reconstruction of clean monoclinic HfO₂(001) in which S was then put in place of O at 0.9 per nm², recoil ejection of HfS from the surface, kick along the outward normal to the entire HfS group with the ligands it shares with neighbours, 5 Hf–O and 2 S–Hf surface bonds, Hf 0.88 Å beneath the top atom, cell area 1.06 nm², 0 K by r2SCAN (remark: not checked against measurements) → rigid separation energy of neutral HfS from the surface (no atoms relaxed) 23.34 eV